| Formula | Space group | System | Theory | Remark | Result |
|---|---|---|---|---|---|
| α-quartz silicon(IV) oxide | P3_221 | C–vacancy defect pair (CSi–VSi), q = 0, point group C1 | r2SCAN | may depend on the cell's size and k-points | mean distance from C to 3 O neighbours (for the defect's C) 1.375 Å; bond length O-O (the shortest at the defect) 1.411 Å; net spin moment 0 μB |
| sapphire (aluminum(III) oxide) | - | C–vacancy defect pair (CAl–VO), q = +3, point group C1 | r2SCAN | - | mean distance from C to 3 O neighbours (for the defect's C) 1.292 Å; net spin moment 0 μB |
| β-gallium sesquioxide | C2/m | C interstitial (C_i), Cs geometry, charge q = +4 | r2SCAN | further local modes may be missing | mean distance from C to 3 O neighbours (for the defect's C) 1.292 Å; net spin moment 0 μB |